Q: What does GLLB-SC give for InScO$_{3}$ (P6$_{3}$/mmc) (biaxial ε$_{∥}$ = +1.5%, (0001) plane)?
A: The theoretical band gap is 4.52 eV.

Q: What does PBEsol give for RbAu3Se2 (P-3m1) (+3.6% biaxial strain in the (0001) plane)?
A: The theoretical smallest direct gap is 1.936 eV.

Task: estimate the LDA result for Ga$_{2}$InN$_{3}$ (P$\bar{3}$m1).
Answer: density 8.036 g/cm³, mean distance to the nearest neighbour 2.154 Å, lattice constant a 3.062 Å, lattice constant c 15.08 Å and mean distance from the Ga site to its 6 nearest neighbours 2.129 Å

Q: What does PBE give for InAl$_{3}$N$_{4}$ (P3m1) (8 GPa)?
A: The theoretical smallest direct gap is 1.498 eV.

Task: estimate the MACE-MPA-0 (machine-learned potential) result for MoIrAgCu (P3m1).
Answer: volume 15.2 Å³/atom

Q: What does PBEsol give for Ni4Bi3Sb (P-6m2) (+1.5% uniaxial strain along [1-100])?
A: The mean transverse strain is -0.514 %.

Q: What does PBE give for Ti2TaNbN4 (P2/m) (at 8 GPa)?
A: The density of states within about 0.2 eV of the Fermi level is 0.432 states/eV per atom.

Task: estimate the rVV10 result for In$_{2}$NP (P$\bar{6}$m2).
Answer: density 4.479 g/cm³, mean distance to the nearest neighbour 2.323 Å, lattice constant a 4.023 Å, lattice constant c 7.264 Å and mean distance from the In site to its 3 nearest neighbours 2.323 Å